DFT results

Task: estimate the r2SCAN result for VTa (Cmmm).
Answer: density 12.16 g cm⁻³, average nearest-neighbor distance ⟨d_NN⟩ 2.684 Å, lattice parameter a 3.202 Å, b lattice parameter 4.590 Å, unit-cell edge length c 4.308 Å and average of the 8 shortest interatomic distances from the Ta site 2.741 Å

Task: estimate the HSE06 result for GaScAg2Se2Te2 (No. 5).
Answer: density 5.250 g cm⁻³, average nearest-neighbor distance ⟨d_NN⟩ 2.569 Å, lattice parameter a 8.727 Å, b lattice parameter 12.11 Å, unit-cell edge length c 6.206 Å and lattice parameter β (conventional cell) 134.2 degrees

Q: What does r2SCAN give for Sb2O2Se (No. 139)?
A: The density is 6.981 g cm⁻³, the average nearest-neighbor distance ⟨d_NN⟩ is 2.435 Å, the lattice parameter a is 3.777 Å, the unit-cell edge length c is 11.82 Å and the average of the 4 shortest interatomic distances from the Sb site is 2.247 Å.

Q: What does r2SCAN give for HfZr3Ag2 (P4mm)?
A: The density is 8.766 g cm⁻³, the average nearest-neighbor distance ⟨d_NN⟩ is 3.012 Å, the lattice parameter a is 3.246 Å, the unit-cell edge length c is 12.01 Å and the average of the 8 shortest interatomic distances from the Ag site is 3.019 Å.